First-principles data

Mg2PdIr (space group Fm-3m, no. 225) was studied in DFT-LDA, where its volume per atom equals 14.4 Å^3/atom. Within GGA-PBEsol, W3N2 (space group R-3c, no. 167) is found to have a bulk resistivity at room temperature of 74.8 μΩ·cm. Ga3Co2Mn (space group P4/mmm, no. 123) ((110) biaxial strain, ε = -1.2%) was studied in r²SCAN, where its magnetic moment equals 0.42 μB per atom. Within SevenNet-0 (machine-learned potential), VNbGaCrO8 (space group Cm, no. 8) is found to have a Hill shear modulus of 38.30 GPa, a polycrystalline Young's modulus (Hill) of 99.87 GPa, a highest Γ-point phonon frequency of the simulation cell of 896.1 cm-1, an enthalpy of mixing ΔH_mix from the C2/m end members CrGaV2O8 and CrGaNb2O8 of 4.052 meV/atom, a ν (Hill average) of 0.304 and a speed of sound (longitudinal, polycrystalline) of 5.644 km s⁻¹. Within GGA-PBEsol, FrAtBrCl (space group R3m, no. 160) is found to have an average ε_∞ of 3.877, a n_∞ (orientational average) of 1.969 and a n_e − n_o of 0.465. Within r²SCAN, Hg6SSe4Te (space group P3m1, no. 156) is found to have a mass density of 7.762 g cm⁻³, an average nearest-neighbor distance ⟨d_NN⟩ of 2.663 Å, an a-axis length of 4.385 Å, a lattice parameter c of 21.57 Å and a mean bond length between the Hg site and its 4 nearest neighbours of 2.691 Å. Within r²SCAN, BaRbSbCl6 (space group P312, no. 149) is found to have an E_form of -1.90 eV/atom. Within LAK, ZnTi4C2Sb (space group P-6m2, no. 187) (remark: doubtful: it includes the strain energy of another functional's geometry) is found to have an E_form of -0.61 eV/atom. Within GGA-PBEsol, Ge2BiSbTe5 (space group Cm, no. 8) is found to have a volume per atom of 30.6 Å^3/atom. InPdSc (space group Cmcm, no. 63) was studied in OFR2 (remark: doubtful: it includes the strain energy of another functional's geometry), where its E_form equals -0.72 eV/atom. GeSi5N8 (space group F-43m, no. 216) (under uniaxial strain of -1.6% in the [111] direction) was studied in RS-DDH, where its calculated lowest direct band-gap energy E_dir equals 4.970 eV. RuZn2 (space group P4/mmm) was studied in MACE-MPA-0 (machine-learned potential), where its bulk modulus B equals 110 GPa. Na2LiAg2AuC6 (space group C2) was studied in DFT-LDA, where its volume per atom equals 17.7 Å^3/atom. Within GGA-PBEsol, CsRbSn2O3 (space group R-3m) (-1.6% biaxial strain in the (10-10) plane) is found to have a total energy per atom referenced to zero strain of 2.212 meV/atom and a mean in-plane stress σ_∥ (positive = tensile) of -0.928 GPa. NbW2 (space group Fd-3m) was studied in mBEEF, where its volume per atom equals 16.9 Å^3/atom. MgGeN2 (space group Cm) was studied in GGA-PBEsol (remark: without LO-TO splitting), where its highest Γ-point phonon frequency equals 790 cm-1. Within MS0, SnGeSSe (space group R3m, no. 160) ((0001) biaxial strain, ε = +1.5%) is found to have a total energy per atom referenced to zero strain of 3.391 meV/atom and a mean in-plane stress σ_∥ (positive = tensile) of 1.349 GPa. CoIrCeO6 (space group P312, no. 149) was studied in PBEsol+SOC (remark: doubtful), where its DOS within ~0.2 eV of E_F equals 0.796 states/eV per atom, its highest spin magnetic moment among all atomic sites equals 0.331 Bohr magnetons and its maximum absolute local orbital moment equals 0.084 Bohr magnetons. VIr3 (space group P63/mmc) was studied in r²SCAN, where its bulk resistivity at room temperature equals 12.1 μΩ·cm. SnGe3 (space group P-4m2, no. 115) was studied in PET-OMat-S (machine-learned potential) (remark: metallic, and in good metals electrons carry most of the heat; the lattice part leaves out scattering by electrons, so may be too high), where its directionally averaged lattice thermal conductivity κ_L at 300 K equals 22.53 W/m-K, its lattice thermal conductivity perpendicular to the c axis at 300 K equals 23.17 W/m-K, its lattice thermal conductivity κ_L along c at 300 K equals 21.24 W/m-K and its isotopically pure lattice thermal conductivity κ_pure at 300 K, averaged over x, y and z equals 24.39 W/m-K. GaIn2P3 (space group P3m1, no. 156) was studied in HSE, where its volume per atom equals 23.9 Å^3/atom. Hf3SSe4Te (space group P3m1, no. 156) (under uniaxial strain of -0.5% in the [11-20] direction) was studied in HSE06+D3(BJ), where its volume per atom equals 23.9 Å^3/atom. Pb6SiO8 (space group F-43m) was studied in GGA-PBEsol, where its static relative permittivity equals 11.7. Zn4Cd3S7 (space group R3m, no. 160) was studied in r²SCAN, where its volume per atom equals 22.0 Å^3/atom.